Simulation summary

Crystal & Symmetry & Functional & Second-order elastic constant C$_{44}$ [GPa] & ν (Hill average) & v$_{L}$ (polycrystal) [km s⁻¹] & Transverse acoustic velocity v$_{T}$ in polycrystalline form [km s⁻¹] & Debye temperature from elastic constants [K] \\
\hline
TlGa$_{3}$Al$_{2}$P$_{6}$ & #156 & MACE-MPA-0 (machine-learned potential) & 29.62 & 0.305 & 5.563 & 2.947 & 350.3 \\